Calculated properties

C4H20Cl6Ir2O6 [P-1], -1.5% uniaxial strain along [100] by r2SCAN+rVV10+SOC (remark: doubtful) => electron band mass 3.96 m_0